Simulation summary

When a neutral Se monovacancy (site 5 of 6) in Mo₃S₂Se₆W (Cm, monoclinic) (24-atom host supercell, chemical potentials taken from the elemental phases) is calculated with PBE+D3(BJ), the E_form is 3.1 eV.